Calculated properties

VHfNbC3 [P3m1], (11-20) surface, 9.4 Å film / HSE12s / density of states within about 0.2 eV of the Fermi level 0.328 states/eV per atom
Cr3CN [Cmcm] / hybrid DFT (HSE06) / density of states within about 0.2 eV of the Fermi level 0.655 states/eV per atom
monoclinic Mo1 V5 [C2/m], (100) slab, film thickness 11.0 Å / DFT (PBEsol) / density of states within about 0.2 eV of the Fermi level 1.489 states/eV per atom
tetragonal Al1 Co2 U2 [P4/mbm] / DFT (PBEsol) / density of states within about 0.2 eV of the Fermi level 1.653 states/eV per atom
hexagonal In1 Se2 V1 [P-6m2], (11-20) slab, film thickness 9.8 Å / HISS / density of states within about 0.2 eV of the Fermi level 0.201 states/eV per atom
PdFeOTe [P4/nmm], (101) surface, 10.5 Å film / BEEF-vdW (remark: doubtful: the cells may differ in a second way, such as a distortion that only some of them made, so their differences needn't come from the stated change) / density of states within about 0.2 eV of the Fermi level 0.727 states/eV per atom / spin polarisation near the Fermi level -48.29 % / largest spin moment on one atom 3.450 μB
TiTa4Mn5 [P4/mmm], (110) surface, 8.5 Å film / DFT (r2SCAN) (remark: doubtful) / density of states within about 0.2 eV of the Fermi level 0.625 states/eV per atom / spin polarisation near the Fermi level -46.31 % / largest spin moment on one atom 3.160 μB
rhombohedral Co3 Nb2 Zn2 [R-3m], (11-20) slab, film thickness 10.5 Å / DFT (PBEsol) / density of states within about 0.2 eV of the Fermi level 0.643 states/eV per atom / spin polarisation near the Fermi level 10.16 % / largest spin moment on one atom 0.929 μB
tetragonal Mo8 Ti1 [I4/mmm], (110) slab, film thickness 13.3 Å / vdW-DF3-opt1 (remark: doubtful) / density of states within about 0.2 eV of the Fermi level 0.812 states/eV per atom
Ti5Nb [Amm2], (110) surface, 7.8 Å film / DFT (PBEsol) / density of states within about 0.2 eV of the Fermi level 1.389 states/eV per atom
tetragonal Pd4 Sb2 Y1 [P42/mnm], (001) slab, film thickness 6.5 Å / DFT (PBEsol) / density of states within about 0.2 eV of the Fermi level 0.519 states/eV per atom
orthorhombic In6 Mg2 Sr1 [Immm] / TM / density of states within about 0.2 eV of the Fermi level 0.350 states/eV per atom